Calculated properties

low-cristobalite SiO2(101) with 4.9 F per nm², ligand transfer F* + ZrCl4 → Cl* + ZrFCl3, which hands Cl to a top Si atom (originally bonded to 3 O and 1 F), periodic surface cell, 1.63 nm² in area
functional: transition-state theory on rev-vdW-DF2//r²SCAN+rVV10
remark: r2SCAN+rVV10 missed its lab check on barriers; a higher saddle may lie on the way
log10 of the gas-surface reaction rate per open site in s⁻¹ at 1 Torr and 150 °C, gas phase as the initial state: -8.3
log10 of the gas-surface reaction rate per open site in s⁻¹ at 1 Torr and 250 °C, gas phase as the initial state: -6.7
log10 of the gas-surface reaction rate per open site in s⁻¹ at 1 Torr and 350 °C, gas phase as the initial state: -5.5
log10 of the unimolecular rate constant in s⁻¹ at 150 °C, adsorbed state to transition state: 0.0
log10 of the unimolecular rate constant in s⁻¹ at 250 °C, adsorbed state to transition state: 2.2
log10 of the unimolecular rate constant in s⁻¹ at 350 °C, adsorbed state to transition state: 3.7